First-principles data

| Compound | Symmetry | System | Theory | Result |
|---|---|---|---|---|
| MgZnSi2Sb3P | #1 | uniaxial strain ε = -1.6% along [001] | DFT-r2SCAN | volume 26.1 Å³/atom |
| HgF | I4/mmm | at 4 GPa | HSE06+D3 | computed smallest direct gap 3.561 eV |